{"compound": "Na2SnGeF4Br2", "space_group": "Pm", "method": "rev-vdW-DF2", "remark": "doubtful: it includes the strain energy of another functional's geometry", "mixing energy relative to NaSnF2Br and NaGeF2Br in the P21/m structure [meV/atom]": 3.047}